DFT-r2SCAN run on Ga2TaSbO8 [Cmmm], external pressure of 6 GPa finished: θD^el = 600.5 K
DFT-PBEsol run on Zr3Ta5N6 [C2/m] finished: θD^el = 472.0 K
PET-MAD-S 1.6 (machine-learned potential) run on B1 ZnPo finished: θD^el = 222.2 K
DFT-r2SCAN run on Al2Ge2O7 [C2/m], external pressure of 9 GPa finished: θD^el = 667.0 K
SOGGA11 run on Al5InNP3As2 [Pm] finished: θD^el = 392.4 K
DFT-PBEsol run on Lu2Si2O7 [C2/m] finished: θD^el = 464.8 K
DFT-PBEsol run on HfRuGe [P-6m2], same cell size and shape as NbRuGe finished: θD^el = 311.6 K
HSEsol run on Sr2CdZnO2Te2 [P3m1] finished: θD^el = 245.2 K
rev-vdW-DF2 run on Sr4Se3 [R-3m] finished: θD^el = 221.7 K
DFT-PBEsol run on Ba2PtCuAl4 [Amm2] finished: θD^el = 266.6 K
DFT-PBEsol run on Cs2MgGeS4 [I-42m] finished: θD^el = 199.4 K
DFT-PBEsol run on Ba4AsTe2I [I4/mmm], on the lattice of Ba4SbTe2I finished: θD^el = 168.3 K
DFT-r2SCAN run on TiS [P-6m2] finished: θD^el = 657.4 K
SevenNet-l3i5 (machine-learned potential) run on Fe4CoNi3 [Fmm2] (remark: not the ground state) finished: θD^el = 352.0 K
DFT-PBEsol run on Fr4ZnP2 [R-3m] finished: θD^el = 105.2 K
DFT-PBEsol run on WSb4 [C2/c] finished: θD^el = 204.3 K
DFT-PBEsol run on NiAs-type PtSb finished: θD^el = 203.2 K
DFT-r2SCAN run on MgCdS2 [P-4m2] finished: θD^el = 271.2 K
DFT-HSE06 run on Al6SbAs5 [R3] finished: θD^el = 377.2 K
DFT-r2SCAN run on ZrCo2In [Fm-3m] finished: θD^el = 404.4 K
DFT-HSE06 run on AlSe2 [P1], same cell size and shape as GaSe2 finished: θD^el = 195.5 K
DFT-HSE06 run on BaAgLiSe2 [Cmme] finished: θD^el = 210.5 K
DFT-PBEsol run on Co2PtAl3 [Cmmm] finished: θD^el = 483.3 K
PET-OMAD-S (machine-learned potential) run on Mg2HfTiN4 [P-1], P-1 atomic arrangement finished: θD^el = 701.4 K